(101) surface of α-cristobalite SiO2 with a single-silanol density of 4.9 nm⁻², C atom (in C3H7ClSi; bonded to 2 H and 2 C) of the adsorbed product of the step O-Si(nPr)Cl2* + H → O-Si(nPr)Cl* + HCl (earlier: Si(nPr)Cl3 binds at O-H and loses Cl as HCl), surface coverage 0.61 nm⁻² by r2SCAN ΔSCF on r2SCAN+rVV10 geometries (remark: its lab check passed, but had no case like this; the product may have lower forms) -> binding energy E_b of the carbon 1s level with respect to the vacuum level of the surface without adsorbates (calibrated to one measured line) 290.35 eV
Mo(110) with one threefold-site O atom per two top-layer Mo atoms (2×1 periodicity), C atom (bonded to 2 N, and to Mo of the surface) of intact adsorbed 1,3-dimethylimidazol-2-ylidene, surface coverage 0.89 nm⁻² by PBEsol ΔSCF on r2SCAN+rVV10 geometries (remark: its lab check passed, but had no case like this) -> C 1s XPS peak position on a Fermi-referenced binding-energy scale calibrated with one measured line 285.71 eV
hydroxyl-covered (0001) face of alpha-Al2O3 bearing 15.3 bridged OH groups per square nanometre, C atom (in C6H16HfN2; bonded to 3 H and N; one of 2 alike) of the adsorbed product of the step O-H* + O-Hf(NEtMe)3* → (O)2Hf(NEtMe)2* + HNEtMe (earlier: Hf(NEtMe)4 binds at O-H and loses NEtMe as HNEtMe), surface coverage 0.73 nm⁻² by HSE06 ΔSCF on r2SCAN+rVV10 geometries (remark: its lab check passed, but had no case like this; the product may have lower forms) -> binding energy E_b of the carbon 1s level with respect to the vacuum level of the surface without adsorbates (calibrated to one measured line) 289.68 eV
(0001) face of ruthenium with 25% of its hcp hollows filled by oxygen in a 2×2 superstructure, C atom (bonded to H and 2 C) of intact adsorbed acetylacetone (enol), surface coverage 0.99 nm⁻² by r2SCAN ΔSCF on r2SCAN+rVV10 geometries (remark: its lab check passed, but had no case like this) -> C 1s XPS peak position on a Fermi-referenced binding-energy scale calibrated with one measured line 284.35 eV
silicon (100) surface in the 2×1 reconstruction with one hydrogen atom bonded to each dimer atom, C atom (in C6H18N3Zr; bonded to 3 H and N; one of 6 alike) of the adsorbed product of the step Si-H* + Zr(NMe2)4 → Si-Zr(NMe2)3* + HNMe2, surface coverage 0.85 nm⁻² by r2SCAN ΔSCF on r2SCAN+rVV10 geometries (remark: its lab check passed, but had no case like this; the product may have lower forms) -> binding energy E_b of the carbon 1s level with respect to the vacuum level of the surface without adsorbates (calibrated to one measured line) 290.96 eV